First-principles data

Cd3Ga2Te6 (cadmium gallium telluride) (C2) by r²SCAN+rVV10 → mean Bader charge (Cd) 0.57 e, mean Bader charge (Ga) 0.71 e, mean Bader charge (Te) -0.52 e
V2FeCoP2 (vanadium iron cobalt phosphide) (Pmc21) by DFT-r2SCAN → mean Bader charge (V) 1.19 e, mean Bader charge (Fe) 0.01 e, mean Bader charge (Co) -0.16 e, mean Bader charge (P) -1.11 e
Pt6Ge5 (platinum germanide) (P21/m) by DFT-r2SCAN → mean Bader charge (Pt) -0.58 e, mean Bader charge (Ge) 0.69 e
NaTl4In3Br8 (R-3m) by r²SCAN+rVV10 → mean Bader charge (Na) 0.89 e, mean Bader charge (Tl) 0.66 e, mean Bader charge (In) 0.72 e, mean Bader charge (Br) -0.71 e